{"compound": "inverse trirutile Cr2WO6", "space_group": "P42/mnm", "method": "r2SCAN+U", "net magnetic moment [μB per atom]": 0.00}
{"compound": "Cr2Ga3Si", "space_group": "Fmmm", "method": "r²SCAN", "net magnetic moment [μB per atom]": 0.00}
{"compound": "TiTa2AgZnSn2Ge", "space_group": "Pm, monoclinic", "method": "r²SCAN", "remark": "the magnetic order is undecided", "net magnetic moment [μB per atom]": 0.00}
{"compound": "KTlBiF6", "space_group": "Cmmm, orthorhombic", "method": "r²SCAN", "net magnetic moment [μB per atom]": 0.00}